Simulation summary

Formula	System	Method	Remark	Result
Mn_4 on monolayer h-BN	lowest-energy flat-lying configuration	r²SCAN+rVV10	the flat form may be barely stable, or a saddle; its magnetic state differs between methods	shortest Mn-Mn distance within the cluster 2.66 Å; shortest distance to a surface N atom 3.09 Å; net Bader charge on the cluster 0.15 e; net Hirshfeld spin moment on the cluster 19.6 μB; adhesion energy against the free cluster frozen in this shape (positive if bound) 0.64 eV
ZnEt2 adsorbed on TiN(111), with a full layer of O in the places of the next N, and H on one O in three	molecularly adsorbed at 0.62 per nm²	r²SCAN+rVV10	not checked against measurements; an idealized termination	adsorption energy (negative if bound) -0.78 eV
bare W(110)	ordered monolayer of the alcohol C18H38O (R-OH → RO* + ½ H2, R = octadecyl), 3.54 molecules per nm², 1 per cell	rev-vdW-DF2	this kind of calculation missed its lab check; such changes were mostly too negative	change in work function on coating -1.96 eV
aqueous cleavage of the Al-O bond of [Al(OH)3-OSi(OH)3]⁻ (a cluster model of a silicate of Al) by F⁻	with 3 extra explicit water molecules and 1 M etchant, route where the new group first attaches to the metal	LC-ωPBE-D3(BJ)/SMD//B3LYP-D4	this method missed its lab check; continuum solvation is poor at so high a charge; includes the metal's uptake of water; the metal may hold too few waters; forms with a further bridge, which can be much lower, were left out	Gibbs energy of the reactant complex relative to the separated reactants (25 °C) 25.0 kJ/mol; Gibbs energy of the first transition state relative to the separated reactants (Al-F forms, 25 °C) 44.9 kJ/mol; Gibbs energy of the intermediate relative to the separated reactants (with the bond whole and a new group other than water on the metal, 25 °C) 33.5 kJ/mol; Gibbs energy of the second transition state relative to the separated reactants (Al-O breaks, 25 °C) 58.0 kJ/mol; Gibbs energy of the product complex relative to the separated reactants (25 °C) 45.5 kJ/mol